DFT results

According to HSE06, potassium rhodium telluride (KRhTe₂) [No. 164] has a CBM effective mass of 0.27 m_0.